Simulation summary

[r²SCAN] tin tungstate (SnWO4) in P2_13, #198, (110) surface: surface energy γ = 0.28 J m⁻²
[r²SCAN] Pb12HgZr11O36 in P1, (-111) surface (remark: perhaps lowered by a distortion): surface energy γ = 0.85 J m⁻²
[r²SCAN] RbCa3Ge4(001) slab in Pmmn, #59: surface energy γ = 0.07 J m⁻²
[r²SCAN] Ag15Ge2P15N32(100) slab in I-4, #82: surface energy γ = 1.89 J m⁻²